Formula, Space group, System, Theory, Calculated smallest direct gap [eV]
Zn2HgSe2Te, "Cm, no. 8", in the unit cell of Cd2HgSe2Te, HSE06, 0.713